| formula | space group | case | method | remark | result |
|---|---|---|---|---|---|
| AuAg2CuIn12 | Pmm2 | at 1 gigapascals | PET-MAD-S 1.6 (machine-learned potential) | - | volume 23.8 Å³/atom |
| RuNi2Sn | Fm-3m | - | RPBE | - | volume 14.3 Å³/atom |
| FeCoSi4 | R-3m | - | vdW-DF | - | volume 13.6 Å³/atom |
| InS | - | 2D sheet, εyy = +1.6%, other strain components zero, y in-plane and ⊥ shortest lattice vector | HSE | - | calculated band gap 2.43 eV |
| MoTeSe | R3m | biaxially strained by +3% in the (0001) plane, cell otherwise fixed | PBE+D3(BJ) | - | mean distance to the nearest neighbour 2.617 Å; shortest distance from Se to its first shell of neighbours 2.563 Å; longest distance from Se to its first shell of neighbours 2.563 Å |
| Au2CuSn3 | P6_3/mcm | (0001) biaxial strain, ε = +2% | GGA-PBEsol | - | volume 21.7 Å³/atom |
| Ba2FeTaO6 | P4/mmm | - | WC | not the ground state | density of states within about 0.2 eV of the Fermi level 0.223 states/eV per atom; spin polarisation near the Fermi level -59.22 %; largest spin moment on one atom 3.374 μB |
| InAlS3 | Cm | - | GW (G0W0 from PBE) | - | calculated smallest direct gap 2.766 eV |
| Mn3AgZn4 | Cmmm | - | LDA | - | net magnetic moment 1.02 μB/atom |
| TiSi | Cmmm | - | GGA-PBE | - | longest distance from Si to its first shell of neighbours 2.841 Å |
| Ge2C | P3m1 | - | GGA-PBEsol | - | density of states within about 0.4 eV of the Fermi level 0.281 states/eV per atom |
| Sr2WReO6 | Fm-3m | - | GGA-PBE | - | density of states within about 0.2 eV of the Fermi level 0.317 states/eV per atom |
| Li3As | I4/mmm | on the lattice of Li3Sb | optB88-vdW | - | lowest optical phonon at the zone centre (negative if imaginary) 80.29 cm⁻¹ |
| Sr4AlSbO8 | C2/m | - | PET-MAD-S 1.6 (machine-learned potential) | - | volume 13.6 Å³/atom |
| BiCoS3 | P4mm | uniaxial [001] strain of -1% | r²SCAN | - | density of states within about 0.2 eV of the Fermi level 0.776 states/eV per atom |
| RuFe | Cm | (001) biaxial strain, ε = +1% | WC | doubtful | density of states within about 0.2 eV of the Fermi level 1.454 states/eV per atom |